First-principles data

1. C₃GePb₂ in P3m1, No. 156: r2SCAN+rVV10 density of states within about 0.2 eV of the Fermi level 0.276 states/eV per atom
2. CdMgO₃Zn in P3m1, No. 156, +1.5% [11̄00] uniaxial strain: PBE mean transverse strain -0.444 %
3. GeS₂Sn in Cm, No. 8: revPBE (remark: without LO-TO splitting) highest zone-center phonon frequency 231 cm-1
4. wurtzite BeO in P6₃mc, No. 186: PBEsol+D3(BJ) formation energy -2.86 eV/atom; vs expt.: formation enthalpy = -142 kcal/mol